DFT results

Crystal  Space group  Method  Result
intermetallic CrRhPt2  P4/mmm  r2SCAN + spin-orbit coupling  MAE per unit volume -2.64 MJ/m³; magnetic anisotropy ΔE -0.94 meV per magnetic atom
TiFe14Ga  Cmmm  r2SCAN + spin-orbit coupling  MAE per unit volume 0.056 MJ/m³; magnetic anisotropy ΔE 0.0048 meV per magnetic atom
ISeV  I-4m2  r2SCAN + spin-orbit coupling  MAE per unit volume -1.15 MJ/m³; magnetic anisotropy ΔE -0.56 meV per magnetic atom
intermetallic Zr2FeIr  P4/mmm  r2SCAN + spin-orbit coupling  MAE per unit volume 0.19 MJ/m³; magnetic anisotropy ΔE 0.082 meV per magnetic atom
intermetallic Co3Ni8  C2/m  r2SCAN + spin-orbit coupling  MAE per unit volume 0.64 MJ/m³; magnetic anisotropy ΔE 0.042 meV per magnetic atom; μ₀H_a 1.4 T; κ (magnetic hardness) 0.78; theoretical maximum energy product 261 kJ/m³
La2MnO2Se2  P-4m2  r2SCAN + spin-orbit coupling  MAE per unit volume -0.048 MJ/m³; magnetic anisotropy ΔE -0.045 meV per magnetic atom
magnesium manganese nitride Mg2MnN3  Cmc2_1  r2SCAN + spin-orbit coupling  MAE per unit volume 0.087 MJ/m³; magnetic anisotropy ΔE 0.038 meV per magnetic atom
LiNbO3-type FeScO3  R3c  r2SCAN + spin-orbit coupling  MAE per unit volume -0.035 MJ/m³; magnetic anisotropy ΔE -0.012 meV per magnetic atom